NH2/NH-terminated β-Si3N4(0001) (6.0 NH2/nm², 6.0 NH/nm²), etch step (*N)2SiF2 + H2S(g) → (*N)SiF2(SH) + *NH (H2S breaking the Si-N back bond; once the site has reacted with 1 HF; the site also has a dative bond to *NH2), 1.50 nm² cell by RPBE//r2SCAN+rVV10 (remark: not checked against measurements) -> adsorption energy before reaction (negative if bound) -0.03 eV, reaction energy (from the separated reactants to the product) 0.44 eV
H/Ge(110) surface, H-covered everywhere but the reaction site, reaction Si3H8(g) → Si2H5* + SiH3* (dissociative adsorption) at two bonded surface atoms (bare Ge and bare Ge), 1.36 nm² cell by r2SCAN+rVV10 (remark: not checked against measurements) -> adsorption energy before reaction (negative if bound) -0.54 eV, reaction energy (from the separated reactants to the product) -1.99 eV
mono-H-terminated Si(100)-(2×1) (one H bonded to each dimer atom), etch step (*Si)2(*SiH)SiH + HBr(g) → (*Si)2SiHBr + *SiH2 (HBr breaking the Si-Si dimer bond), 1.18 nm² cell by HSE06-D3(BJ)//r2SCAN+rVV10 (remark: not checked against measurements) -> adsorption energy before reaction (negative if bound) -0.19 eV, reaction energy (from the separated reactants to the product) -1.02 eV
α-cristobalite SiO2(101) with 4.9 Q3 silanols per nm², etch step (*O)3SiH + H2O(g) → (*O)2SiH(OH) + *OH (H2O breaking the Si-O back bond), 1.63 nm² cell by RPBE//r2SCAN+rVV10 (remark: not checked against measurements) -> adsorption energy before reaction (negative if bound) -0.36 eV, reaction energy (from the separated reactants to the product) 1.03 eV, reaction energy (from the separated reactants to the product, at the best site found) 0.30 eV
Cl-covered Si(001)-2×1, reaction SiH4(g) + Cl* → H* + SiH3Cl(g) (exchange with a surface group; the two bonds swap partners) at a surface Ge atom next to Si, 2.36 nm² cell by rev-vdW-DF2//r2SCAN+rVV10 (remark: not checked against measurements) -> adsorption energy before reaction (negative if bound) -0.13 eV
pristine SrO-terminated (001) facet of SrTiO3 in its tetragonal phase, etch step *Sr + *OH + HF(g) → *Sr-F + H2O(g) (HF turning OH into H2O, with its F going to Sr; once the site has reacted with 1 HF), 1.21 nm² cell by RPBE//r2SCAN+rVV10 (remark: not checked against measurements) -> adsorption energy before reaction (negative if bound) -0.98 eV, reaction energy (from the separated reactants to the separated products) -0.64 eV, reaction energy (from the separated reactants to the adsorbed products, before desorption) -1.20 eV, desorption energy of the gaseous product 0.56 eV
hydroxylated monoclinic ZrO2(-111) with 4.5 bridging OH/nm², reaction OH* + CF3COOH → O2CCF3* + H2O (surface group's replacement), 1.33 nm² cell by rev-vdW-DF2//r2SCAN+rVV10 (remark: not checked against measurements; a more strongly bound state lies off this path) -> adsorption energy before reaction (negative if bound) -1.12 eV
hydroxylated α-Al2O3(0001) with 15.3 bridging OH/nm², reaction O-H* + GaEt3 → O-GaEt2* + C2H6 (first ligand exchange), 1.37 nm² cell by HSE06-D3(BJ)//r2SCAN+rVV10 (remark: not checked against measurements) -> adsorption energy before reaction (negative if bound) -1.35 eV, reaction energy (from the separated reactants to the separated products) -1.67 eV, reaction energy (from the separated reactants to the separated products, at the best site found) -1.75 eV, reaction energy (from the separated reactants to the adsorbed products, before desorption) -2.02 eV, desorption energy of the gaseous product 0.35 eV
bare monoclinic HfO2(-111), reaction MoCl5 → MoCl4* + Cl* (dissociative adsorption), 1.31 nm² cell by ωB97M-V//r2SCAN+rVV10 (remark: not checked against measurements) -> adsorption energy before reaction (negative if bound) -3.83 eV, reaction energy (from the separated reactants to the product) -4.11 eV
otherwise H-covered 4H-SiC(0001), reaction H(g) + F* → HF(g) (abstraction by a radical) at a surface Si atom, a neighbouring Si bears H, 0.98 nm² cell by r2SCAN+rVV10 (remark: not checked against measurements) -> adsorption energy before reaction (negative if bound) -0.06 eV, reaction energy (from the separated reactants to the separated products) 0.67 eV, reaction energy (from the separated reactants to the adsorbed products, before desorption) 0.55 eV, desorption energy of the gaseous product 0.12 eV
clean GaAs(001) with the β2(2×4) reconstruction, reaction In(CH3)3(g) → In(CH3)2* + CH3* (dissociative adsorption; In(CH3)2 goes to the As atom and CH3 to the Ga atom) at a threefold atom at the trench's edge and the dimer atom that it bears (bare Ga and bare As), 2.55 nm² cell by rev-vdW-DF2//r2SCAN+rVV10 (remark: not checked against measurements) -> adsorption energy before reaction (negative if bound) -0.58 eV, reaction energy (from the separated reactants to the product) -1.58 eV
bare InN(10-10), reaction SiH4(g) → SiH3* + H* (dissociative adsorption; SiH3 goes to the N atom and H to the In atom) at two bonded surface atoms (bare In and bare N), 1.61 nm² cell by rev-vdW-DF2//r2SCAN+rVV10 (remark: not checked against measurements) -> adsorption energy before reaction (negative if bound) -0.37 eV, reaction energy (from the separated reactants to the product) -2.33 eV
pristine Mo(110) surface, reaction SiMe3(NMe2) → SiMe3* + NMe2* (dissociative adsorption), 1.12 nm² cell by rev-vdW-DF2//r2SCAN+rVV10 (remark: not checked against measurements) -> adsorption energy before reaction (negative if bound) -1.11 eV, reaction energy (from the separated reactants to the product) -2.15 eV
H-precovered AlN(000-1), reaction Al(CH3)3(g) + H* → Al(CH3)2* + CH4(g) (exchange with a surface group; the molecule's C atom bonds to the surface group's H atom, and the rest of the molecule stays on the surface) at a surface N atom, H on three top atoms in four, 1.00 nm² cell by rev-vdW-DF2//r2SCAN+rVV10 (remark: not checked against measurements) -> adsorption energy before reaction (negative if bound) -2.02 eV, reaction energy (from the separated reactants to the separated products) -1.57 eV, reaction energy (from the separated reactants to the adsorbed products, before desorption) -1.75 eV, desorption energy of the gaseous product 0.18 eV
Ru(0001), with a quarter layer of O in hcp hollows (2×2), reaction RuCp2 → Ru(C5H5)* + C5H5* (dissociative adsorption), 1.01 nm² cell by RPBE//r2SCAN+rVV10 (remark: not checked against measurements) -> adsorption energy before reaction (negative if bound) 0.42 eV, reaction energy (from the separated reactants to the product) 1.65 eV, reaction energy (from the separated reactants to the product, at the best site found) 0.47 eV
otherwise clean (2×4)-reconstructed (001) surface of GaP with mixed dimers, reaction H2(g) + CH3* → H* + CH4(g) (exchange with a surface group; the molecule's H atom bonds to the surface group's C atom, and the rest of the molecule stays on the surface) at a surface Ga atom, a neighbouring P bears H, 2.36 nm² cell by rev-vdW-DF2//r2SCAN+rVV10 (remark: not checked against measurements) -> adsorption energy before reaction (negative if bound) -0.05 eV, reaction energy (from the separated reactants to the separated products) -0.35 eV, reaction energy (from the separated reactants to the adsorbed products, before desorption) -0.46 eV, desorption energy of the gaseous product 0.11 eV
(100) HfF4 surface, ligand transfer F* + Hhfac → hfac* + HF, which hands hfac to a top Hf atom (originally bonded to 6 F), 1.52 nm² cell by ωB97M-V//r2SCAN+rVV10 (remark: not checked against measurements) -> adsorption energy before reaction (negative if bound) -1.55 eV, reaction energy (from the separated reactants to the separated products) -0.81 eV, reaction energy (from the separated reactants to the adsorbed products, before desorption) -1.37 eV, desorption energy of the gaseous product 0.56 eV
(0001) LaF3 surface, ligand transfer F* + In(CH3)3 → CH3* + InF(CH3)2, which hands CH3 to a top La atom (originally bonded to 9 F), 1.33 nm² cell by r2SCAN+rVV10 (remark: not checked against measurements) -> adsorption energy before reaction (negative if bound) -1.07 eV, reaction energy (from the separated reactants to the separated products) 1.66 eV
bare r-TiO2(110) (r = rutile), etch step SF4(g) → F (on 1 Ti) + SF3 (on 1 O) (SF4 breaking its S-F bond), 1.15 nm² cell by HSE06-D3(BJ)//r2SCAN+rVV10 (remark: not checked against measurements; sensitive to the slab's thickness) -> adsorption energy before reaction (negative if bound) -0.78 eV, reaction energy (from the separated reactants to the product) -1.55 eV